Calculated properties

When Hf1 Se5 Te1 Ti1 Zr1 in P1 is calculated with rVV10 (remark: without LO-TO splitting), the highest optical phonon frequency at Γ is 234 1/cm.

When Ca2SSe in R-3m (+0.75% biaxial strain in the (0001) plane) is calculated with r2SCAN, the energy difference ΔE with respect to the unstrained lattice is 0.866 meV atom⁻¹ and the average in-plane normal stress (+ tensile, − compressive) is 0.811 GPa.

We ran PET-MAD-S 1.6 (machine-learned potential) on Pd3Cu2Ge in Cmmm (-2% uniaxial strain along [010]) and found that its average volume per atom is 13.6 A^3/atom.

We ran HSE06 on Cs1 In1 O4 Rb1 Y1 in P2/m and found that its computed lowest direct bandgap is 4.188 eV.

When Al1 Br1 Cs2 F5 Na1 in I4mm is calculated with HSE06, the hole effective mass m$_h$* harmonically averaged over directions is 1.020 m₀.

When Ba1 F1 Pt1 in R$\bar{3}$m is calculated with PBEsol, the effective mass of electrons is 0.32 m₀.

When Au1 Ta4 in I4/m is calculated with MACE-MPA-0 (machine-learned potential), the ΔH$_f$ is 0.00 eV atom⁻¹.

We ran LAK on Al1 In2 P1 Sb2 in Cm (at 2 GPa) and found that its computed band gap is 1.16 eV.